crystal & space group & functional & volume [Å³/atom] \\
\hline
VNbO$_4$ & I4$_1$md, tetragonal & PET-OMat-S (machine-learned potential) & 11.6 \\